At the DFT (PBEsol) level, the (100) surface of Sn2 Tm1 Zn1 in P4/nmm (4.4 Å thick) shows a magnetic moment of 0.34 μB per atom. According to DFT-LDA, a sheet of In2PbF4 in I4/mmm (3 layers) has an ionization energy of 4.83 eV. According to DFT (r2SCAN), uranium oxysulphide in P4/nmm (remark: doubtful: it includes the strain energy of another functional's geometry) has a formation energy of -2.84 eV per atom. According to PBEsol+DMFT, an As atom occupying a Se lattice site (As(Se)) (site 2 of 2) in Cr1 Na1 Se2 in R3m (1-in-14 replacement) has a largest lasting moment of a d shell in the paramagnet of 3.296 μB and a largest instantaneous moment of a d shell of 3.506 μB. According to hybrid DFT (HSE06), Al6 As5 P1 in C2 has a calculated widest gap near the Fermi level of 2.025 eV and a calculated gap between filled and empty levels of 2.025 eV. At the mBEEF level, the (11-20) surface of SrPtPdO6 in P312 (5.2 Å film) shows an electron affinity of 6.18 eV. At the rev-vdW-DF2 level, the (11-20) surface of Br6 Cd1 Sb1 Tl1 in P312 (14.3 Å thick) shows an ionization energy of 6.74 eV. At the hybrid DFT (HSE06) level, the (10-10) surface of Zr3Ni4Si2 in P-62m (21.8 Å film) shows a work function of 3.78 eV. According to hybrid DFT (HSE06), the (11-20) surface of Cs1 Rh1 Se2 in R3m (7.8 Å thick) (remark: doubtful: it includes the strain energy of another functional's geometry) has a surface energy of 0.42 J/m². At the GFN1-xTB (tight binding) level, an Al atom occupying a Si lattice site (Al(Si)) (site 2 of 5) in C1 Ge6 Si5 in Pm (1-in-10 replacement) shows a density of states within about 0.4 eV of the Fermi level of 0.201 states/eV per atom. At the DFT (r2SCAN) level, a Rh atom occupying a Si lattice site (Rh(Si)) in wurtzite-stannite MgCu₂SiSe₄ (1-in-4 replacement) shows a net spin moment of the cell of 1 μB and a largest spin moment on one atom of 0.469 μB. At the hybrid DFT (HSE06) level, Ga1 In1 N3 Sc1 in C2 shows a calculated widest gap near the Fermi level of 3.078 eV and a calculated gap between filled and empty levels of 3.078 eV. According to TM, an Au atom occupying a Zn lattice site (Au(Zn)) in Pd1 Y1 Zn1 in P31m (1-in-9 replacement) has a density of states within about 0.4 eV of the Fermi level of 0.654 states/eV per atom. According to N12, a neutral Al vacancy (V(Al)) (next to 8 Ru) in Al3 B2 Ru4 in P4/mmm (36-atom supercell, referenced to the pure elements) (remark: doubtful: it includes the strain energy of another functional's geometry) has a formation energy of 3.65 eV. According to vdW-DF2, Au3 Bi2 Sb1 Sn3 in P1 (remark: doubtful: it includes the strain energy of another functional's geometry) has an energy of mixing from AuSnSb and AuSnBi in the R3 structure of -0.280 meV/atom. At the SCAN level, a neutral Ge-on-Mo antisite defect (Ge(Mo)) in Ge1 Mo1 Si3 W1 in P4mm (24-atom supercell, referenced to the pure elements) (remark: doubtful: it includes the strain energy of another functional's geometry) shows a formation energy of 5.79 eV. At the MS0 level, Ta2WMo2 in Fmm2 shows a density of states within about 0.2 eV of the Fermi level of 0.548 states/eV per atom. According to DFT (PBEsol), Ag2 Cs1 Rb1 S1 Se1 in Pm (remark: doubtful: it relaxed to a cell whose proportions differ from the given one's by over 8%) has a volume of 35.9 Å³ per atom. According to MACE-MPA-0 (machine-learned potential), a neutral Sc vacancy (V(Sc)) in Al2 N1 Sc6 in Fm-3m (36-atom supercell, referenced to the pure elements) has a formation energy of 1.85 eV. According to DFT (r2SCAN), a Sn atom occupying a Zr lattice site (Sn(Zr)) in c-zirconium(IV) nitride (1-in-12 replacement) has a lattice constant a of 6.800 Å, a mean distance from the doped site to its 8 nearest neighbours of 2.382 Å and a change in volume per atom of 1.008 %. According to PET-OMAD-S (machine-learned potential), the (001) surface of Ge2 Pt3 Si2 in C2/m (10.0 Å thick) has a surface energy of 1.28 J/m². At the LDA+U level, iron(II) niobate in C2/m shows a largest spin moment on one atom of 3.692 μB. Experimentally, FeNb2O6 (Pbcn) has an ordered moment of 3.87 μB (for Fe, 4.2 K). According to DFT (PBEsol), a neutral Te vacancy in Mn3Si2Te6 in P-31c (44-atom cell) (remark: not the ground state; doubtful: the moment doesn't fit the electron count, so bands are partly filled on this k-mesh) has a density of states within about 0.4 eV of the Fermi level of 0.543 states/eV per atom, a spin polarisation near the Fermi level of -14.76 %, a net spin moment of the cell of 50.5 μB and a largest spin moment on one atom of 4.135 μB. At the hybrid DFT (HSE06) level, an In atom occupying a Zn lattice site (In(Zn)) in Au1 Cu2 Zn1 in Pmm2 (1-in-8 replacement) shows a substitution energy of 0.34 eV. According to optB88-vdW, the (11-20) surface of Au1 N1 Sr2 in R3m (3.8 Å thick) (remark: doubtful: it includes the strain energy of another functional's geometry) has a surface energy of 0.78 J/m². According to r2SCAN+D3(BJ), a Si atom occupying a N lattice site (Si(N)) (next to 2 Ga and 2 In) in Al1 Ga2 In2 N5 in Cm (1-in-25 replacement) has a substitution energy of 4.92 eV. According to mBEEF, a neutral Cl vacancy (V(Cl)) in Cl1 Lu1 O4 W1 in P-1 (42 atoms per supercell) has a net spin moment of the cell of 1 μB and a largest spin moment on one atom of 0.223 μB. At the PBEsol+DMFT level, vanadyl molybdate in P4/n shows a largest lasting moment of a d shell in the paramagnet of 0.946 μB and a largest instantaneous moment of a d shell of 1.613 μB. According to hybrid DFT (HSE06), a neutral W-on-Ru antisite defect (W(Ru)) (site 2 of 2) in Ru6 V1 W1 in P-6m2 (24-atom supercell, referenced to the pure elements) (remark: doubtful: it includes the strain energy of another functional's geometry) has a formation energy of -0.33 eV. At the GW (G₀W₀@HSE06) level, a neutral Te vacancy (V(Te)) (site 3 of 6) in Cd4 Hg3 Se1 Te6 in P1 (28 atoms per supercell) shows a calculated widest gap near the Fermi level of 1.492 eV and a calculated gap between filled and empty levels of 1.492 eV. At the DFT (r2SCAN) level, a neutral As vacancy (V(As)) (next to 2 Ca, 1 Hf and 3 Y) in As4 Ca1 Hf1 Y2 in P2/m (32 atoms per supercell) shows a mean outward shift of the defect site's first shell of neighbours of 0.055 Å and a largest shift of a host atom of 0.215 Å. At the DFT (r2SCAN) level, Ag1 F1 Pb1 Se1 in P4/nmm shows a calculated widest gap near the Fermi level of 1.530 eV and a calculated gap between filled and empty levels of 1.530 eV.